Simulation summary

compound  space group  method  elastic Debye temperature θD [K]
Cs₄La₄SeS₃Te₄  R3m, No. 160  PET-OMAD-S (machine-learned potential)  171.2
Y8Zn2In  C2/m  GGA-PBEsol  257.8
Mo₄Ta₂B₃C  Amm2, No. 38  PET-MAD-S 1.6 (machine-learned potential)  520.1
scandium tantalum carbide (Sc₂TaC₂)  C2/c, No. 15  r²SCAN  553.1
magnesium arsenide (MgAs₂)  Pna2₁, No. 33  MACE-MPA-0 (machine-learned potential)  225.4
scandium zirconium carbide (Sc₂Zr₃C₄)  C2/m, No. 12  GGA-PBEsol  632.9
Ba2CaB2S6  C2/m  GGA-PBEsol  262.4
KNaTa2S6  Cm  GGA-PBEsol  230.0